Compound	Space group	System	Theory	Shortest Ga-As distance (among the unstrained crystal's neighbours, at the highest stress) [Å]	Longest Ga-As distance (among the unstrained crystal's neighbours, at the highest stress) [Å]
cubic gallium arsenide	F-43m, no. 216	tensile loading in the [111] direction, uniaxial stress state	DFT (r2SCAN)	2.47	2.81